Simulation summary

r2SCAN meta-GGA predicts that CaHgPb (space group P6_3/mmc) has an E_form of -0.4 eV per atom.
r2SCAN+rVV10 predicts that C2H9NO6P2 (space group P-1) has an oxygen 2p occupation number per atom of 5.0, a centre of gravity of the occupied O 2p states with respect to the top of the valence band of -2.70 eV, a nitrogen 2p occupation number per atom of 3.9 and a centre of gravity of the occupied N 2p states with respect to the top of the valence band of -6.85 eV.
r2SCAN meta-GGA predicts that AgNpTiO6 (space group P-31c) has an electron effective mass mn* (density of states) of 16 m_e, a Nc at 300 K of 1.7e+21 cm^-3, a splitting between the lowest and second-lowest conduction bands of 0.00 eV, a hole effective mass mp* of 2.7 m_e, a mh* (DOS) of 6.4 m_e and an effective density of states for holes at T = 300 K of 4.1e+20 cm^-3.
HSE06 hybrid DFT predicts that RbCeRuH6 (space group F-43m) has a calculated Eg^dir of 3.37 eV.
GW (G₀W₀@r2SCAN) gives CdBeSe2 (space group Pna21) a calculated Eg^dir of 3.24 eV, a quasiparticle residue at the top of the valence band of 0.79, a quasi-particle pole strength at the conduction band bottom of 0.81, a calculated band gap in the presence of spin-orbit coupling of 3.13 eV and a calculated spin-orbit-corrected direct band-gap energy of 3.13 eV.
r2SCAN+rVV10 shifted to the HSE06 gap gives Ag3SbSe2S2 (space group C2) a calculated absorption edge offset above Eg of 0.04 eV, a direct absorption onset at α = 10 μm⁻¹ of 1.81 eV, a 589 nm absorption coefficient due to k-conserving transitions of 23 per μm and an ideal solar cell efficiency η (thickness L = 0.5 μm, direct absorption) of 30.6 %.
r2SCAN meta-GGA predicts that Sc4AsO2 (space group Cccm) has a calculated band gap of 0.0 eV.
r2SCAN+rVV10 gives Mn3Cr3Te8 (space group R-3m) an average Bader volume of Mn of 15.8 Å^3, an average Bader volume of Cr of 12.5 Å^3 and an average Bader volume of Te of 37.0 Å^3.